DFT results

Task: estimate the PBEsol result for SrCuIn2Ge in I4mm.
Answer: incompressibility 60 GPa

Task: estimate the PBEsol result for PdZnSb2 in P-3m1.
Answer: incompressibility 86 GPa

Task: estimate the PBEsol result for K2MgGeTe4 in I-42m.
Answer: incompressibility 20 GPa

Task: estimate the PBEsol result for CsTlPb2Cl6 in R3.
Answer: incompressibility 21 GPa

Q: What does PET-OMat-S (machine-learned potential) give for YPd2ZnGa2 in P-3m1?
A: The incompressibility is 96 GPa.

Task: estimate the PET-OMat-S (machine-learned potential) result for NiRu3Cu8 in P-3m1.
Answer: incompressibility 172 GPa

Task: estimate the PET-MAD-S 1.6 (machine-learned potential) result for TaTiPd2Cu2Al2 in P-4m2.
Answer: incompressibility 161 GPa

Task: estimate the PBEsol result for SnGe2C in R3m.
Answer: incompressibility 89 GPa

Q: What does MACE-MPA-0+D3(BJ) (machine-learned potential) give for CdHgSeS in Cc?
A: The incompressibility is 50 GPa.

Q: What does PET-OMat-S (machine-learned potential) give for RbGaBrCl2 in P1?
A: The incompressibility is 5 GPa.

Task: estimate the PBEsol result for BeAl2SiN4 in I-42m.
Answer: incompressibility 210 GPa

Q: What does PET-OMat-S (machine-learned potential) give for ordered Cd0.25Mg0.75Te in Pmm2?
A: The incompressibility is 34 GPa.

Q: What does PBEsol give for Co2MoSi3 in P-4m2?
A: The incompressibility is 209 GPa.

Q: What does PBEsol give for Ca6AgAuGa4 in I4/mmm?
A: The incompressibility is 44 GPa.

Q: What does PET-MAD-S 1.6 (machine-learned potential) give for CaPb4S5 in Immm?
A: The incompressibility is 56 GPa.

Q: What does PBEsol give for BaSrN6Cl2 in Pm?
A: The incompressibility is 42 GPa.